Computed values

We ran TASK on H interstitial near the amorphous HfO<sub>2</sub>/amorphous In<sub>3</sub>GaZn<sub>2</sub>O<sub>8</sub> interface (site in a-HfO<sub>2</sub> at 0.6 Å from interface no. 1, bound to 1 O in the +1 state and to 2 Hf plus 1 Zn in the -1 state) (remark: one site in one model; shallow levels aren't counted) and found that its stable charge state across the a-In<sub>3</sub>GaZn<sub>2</sub>O<sub>8</sub> band gap is 1 e.

When a-Al<sub>2</sub>O<sub>3</sub>/a-In<sub>3</sub>GaZn<sub>2</sub>O<sub>8</sub> interface with a nearby oxygen vacancy (distance to interface 2 = 3.2 Å, in a-Al<sub>2</sub>O<sub>3</sub>, Al coordination number 3) is calculated with TASK (remark: one site in one model; shallow levels aren't counted; a nearby site is lower; a lower state of another sort isn't counted; a lower structure may be missing), the stable charge state across the a-In<sub>3</sub>GaZn<sub>2</sub>O<sub>8</sub> band gap is 2 e.